crystal & case & method & remark & binding energy (positive if bound) relative to a free S atom (charge 0 before and after) [eV] & binding energy (positive if bound) relative to a free S atom (charge -1 before and after) [eV] & binding energy (positive if bound) relative to a free S atom (Fermi level at the CBM of GaN) [eV] \\
\hline
(V_N + S) near the interface of polar-oriented GaN with overlying SiO2 & in the GaN, 1.3 Å away from interface 1 with SiO2, gallium face (0001) & HSE & one site in one model; the defect moves or rebonds away from this site; includes a wider rearrangement of the stack; not checked against measurements & 4.73 & 4.57 & 4.57 \\